Simulation summary

rock salt indium(III) nitride (Fm$\bar{3}$m) / DFT (PBEsol) / lattice parameter a: 4.650 angstrom / theoretical density: 8.509 g/cm^3 / mean nearest-neighbor separation: 2.325 angstrom / shortest interatomic distance d$_{min}$: 2.325 angstrom [experiment: InN (wurtzite, P63mc): density 6.88 g/cm³ (300 K)]
B4AlNSb4 (Cm), neutral Sb vacancy (site 4 of 4), 30-atom cell, from the pure elements / DFT-LDA (remark: doubtful: it includes the strain energy of another functional's geometry) / formation energy E$_{f}$: 4.96 eV
Al$_{10}$MoW (P312), Pb$_{\mathrm{Al}}$ center (site 1 of 5), with 10% lead / PW91 / DOS within ~0.4 eV of E$_{F}$: 0.267 states/eV per atom
CGe$_{2}$O$_{2}$ (I$\bar{4}$m2), neutral Va$_{\mathrm{C}}$ center, supercell size: 25 atoms, reference: pure elements / SevenNet-0+D3(BJ) (machine-learned potential) / formation energy E$_{f}$: -0.01 eV
Al$_{2}$Ru$_{2}$TaTi (Pmm2), Co$_{\mathrm{Ru}}$ center (next to 4 Al and 4 Ti), with 25% cobalt / DFT (PBEsol) / DOS within ~0.4 eV of E$_{F}$: 0.590 states/eV per atom
Ta2NbN3 (Amm2), C substituting for N (next to 4 Nb and 2 Ta), 1 in 15 / MACE-MPA-0 (machine-learned potential) / ΔE$_{sub}$: 1.90 eV
HfO2 (Pca21), (100) surface, 5.2 Å film / DFT (PBEsol) / mean nearest-neighbor separation: 2.000 angstrom / film thickness t from the outermost nuclear positions: 4.502 angstrom / shortest interatomic distance d$_{min}$: 1.996 angstrom
O$_{8}$Ta$_{3}$V (C222) / DFT (PBE) (remark: doubtful) / volume: 11.7 Å^3/atom
(10$\bar{1}$0) HfN$_{3}$Zr$_{2}$ surface (P$\bar{3}$m1), film 11.1 angstroms in thickness / DFT (PBEsol) / work function Φ: 3.83 eV
chromium disilicide (I4/mmm) / r2SCAN meta-GGA / DOS within ~0.4 eV of E$_{F}$: 0.099 states/eV per atom
HgZn3Te4 (Amm2) / SCAN / computed largest energy gap near the Fermi level: 0.678 eV / computed HOMO-LUMO gap: 0.678 eV
Al$_{4}$AsN$_{3}$ (P$\bar{4}$3m), P$_{\mathrm{N}}$ center, substituted fraction x = 1/12 / DFT (PBE) / computed HOMO-LUMO gap: 0.000 eV
(001) AgCuSn surface (I4/mmm), film 12.6 angstroms in thickness / DFT (PBEsol) / surface energy σ: 0.61 J m⁻²
(111) AgSn$_{2}$ surface (Fm$\bar{3}$m), film 7.9 angstroms in thickness / optB86b-vdW / work function Φ: 4.22 eV
C$_{2}$SiTi (R3m), neutral Va$_{\mathrm{C}}$ center (next to 3 Si and 1 Ti), biaxial ε$_{∥}$ = -1%, (0001) plane in the ordered lattice's basis, cell size 64 atoms, μ$_{i}$ at pure-element values / RPBE (remark: doubtful: it includes the strain energy of another functional's geometry) / formation energy E$_{f}$: 2.16 eV
AlGa$_{4}$InP$_{6}$ (P3m1) / r2SCAN meta-GGA / lattice parameter a: 3.895 angstrom / lattice parameter c: 19.32 angstrom
MgTaNbO6 (P42nm), (100) surface, 4.8 Å film / DFT (PBE) / surface energy σ: 0.84 J m⁻²
Ga$_{2}$SSe (P6$_{3}$mc) / DFT-LDA / computed band gap: 1.08 eV
(001) orthorhombic manganese monophosphide surface (Pnma), film 8.8 angstroms in thickness / SevenNet-0 (machine-learned potential) / surface energy σ: 1.57 J m⁻²
(110) PtRh surface (P4/mmm), film 7.7 angstroms in thickness / DFT (PBEsol) / DOS within ~0.2 eV of E$_{F}$: 1.640 states/eV per atom
TaNbCN (Pmm2) / DFT (PBEsol) / lattice parameter a: 3.124 angstrom / cell parameter along the b axis: 4.393 angstrom / lattice parameter c: 6.290 angstrom
NbNi2Al (Fm-3m), (110) surface, 4.2 Å film / r2SCAN meta-GGA / mean nearest-neighbor separation: 2.418 angstrom / film thickness t from the outermost nuclear positions: 2.108 angstrom / shortest interatomic distance d$_{min}$: 2.412 angstrom
(110) zinc blende cadmium(II) selenide surface (F$\bar{4}$3m), film 10.9 angstroms in thickness / GLLB-SC / computed band gap: 2.34 eV [experiment: bulk CdSe (sphalerite, F-43m): band gap 1.7 eV (300 K, direct)]
Ge2SiC (P3m1), (11-20) surface, 3.6 Å film / RPBE / electron affinity χ: 4.28 eV
MoReS$_{2}$Sb (Pm) / MACE-MPA-0 (machine-learned potential) / G$_{Hill}$: 49.24 GPa / Young's modulus E in the Hill approximation: 122.8 GPa / max. Γ phonon freq. (computed cell): 375.4 1/cm / ΔE$_{mix}$ vs. P21/m Mo$_{2}$SbS$_{2}$ and P21/m Re$_{2}$SbS$_{2}$: -13.09 meV per atom / isotropic Poisson ratio (VRH): 0.247 / longitudinal wave velocity of the polycrystalline aggregate: 4.213 km/s
SnGeSe4 (I-4) / DFT (PBE) / lattice parameter a: 6.189 angstrom / lattice parameter c: 10.03 angstrom
(0001) GaInO$_{3}$ surface (R$\bar{3}$), film 14.1 angstroms in thickness / PBE0@PBE / VBM depth below vacuum: 7.85 eV
GeO$_{4}$Si (Cmmm), Ga$_{\mathrm{Ge}}$ center, substituted fraction x = 1/4 / DFT (PBEsol) (remark: doubtful: it includes the strain energy of another functional's geometry) / ΔE$_{sub}$: 0.77 eV
GeO$_{6}$SiZr (P2) / DFT (PBE) (remark: doubtful) / hole conductivity effective mass (directional harmonic mean): 2.646 m_0
HfO$_{8}$Zr$_{3}$ (Pmm2), neutral Va$_{\mathrm{O}}$ center (site 4 of 6), 24-atom supercell / DFT-LDA / computed largest energy gap near the Fermi level: 2.597 eV / computed HOMO-LUMO gap: 0.832 eV
MnZn (Pm$\bar{3}$m) / DFT (PBEsol) / DOS within ~0.4 eV of E$_{F}$: 0.584 states/eV per atom / spin polarisation of the electronic states near the Fermi level: -41.93 % / highest spin magnetic moment among all atomic sites: 2.766 μ_B [experiment: Mn0.50Zn0.50 (alloy, β1, CsCl type, Pm-3m): ordered moment 3.4 μB (for Mn, canted, total Mn moment, neutron diffraction)]
ScInN2 (Cmmm), (010) surface, 4.6 Å film / PET-OMAD-S (machine-learned potential) / surface energy σ: 1.06 J m⁻²